Q: What does TM give for rhombohedral In4GaP5 in R3m, no. 160?
A: The volume is 24 Å³ per atom.

Q: What does r²SCAN give for monoclinic HfO2 in P21/c (+1.12% shear strain between [001] and [010])?
A: The static dielectric constant is 18.
In the lab, unstrained HfO2 (monoclinic, P21/c) shows a static permittivity of 18 (298 K, approximate).

Task: estimate the HSE12 result for Pt2Cu5Ag in I4/mmm (remark: doubtful: the cell and its end members may not have kept one structure).
Answer: energy of mixing from PtCu3 and PtAg3 in the Pm-3m structure 38.45 meV/atom

Q: What does r²SCAN give for tetragonal Ta3Mn2Fe in P4/mmm, no. 123?
A: The magnetic moment is 0.1 μB per atom.

Task: estimate the WC result for rhombohedral KTlI2 in R3m, no. 160 (+4.5% [11-20] uniaxial strain, lateral dimensions fixed).
Answer: lowest optical phonon at the zone centre (negative if imaginary) 41.15 cm⁻¹

Task: estimate the SG4 result for orthorhombic SnSiO4 in Pmmm, no. 47.
Answer: volume 10 Å³ per atom

Q: What does PET-MAD-S 1.6 (machine-learned potential) give for orthorhombic YBi3O4Se2 in Amm2, no. 38 ((001)-plane biaxial strain: -0.5%)?
A: The volume is 18 Å³ per atom.

Q: What does vdW-DF-cx give for tetragonal MgHg2Zn2Se5 in I-4m2, no. 119?
A: The volume is 26 Å³ per atom.

Q: What does LDA give for Gd3AlC in Pm-3m (-1.2% biaxial strain in the (001) plane)?
A: The magnetic moment is 4.2 μB per atom.

Q: What does PBEsol give for rhombohedral Mg2Zn3Se3Te2 in R3m, no. 160?
A: The computed band gap is 0.7 eV.

Task: estimate the PBEsol result for tetragonal RuAg in P4/mmm, no. 123.
Answer: bulk modulus 206 GPa

Q: What does LDA give for rock-salt GaTe in Fm-3m (+2.25% biaxial strain in the (001) plane, other dimensions held)?
A: The density of states within about 0.2 eV of the Fermi level is 0.417 states/eV per atom, the mean Fermi velocity is 10.95 10⁵ m/s, the energy relative to the unstrained cell is 9.889 meV/atom and the mean in-plane stress, positive in tension is 2.757 GPa.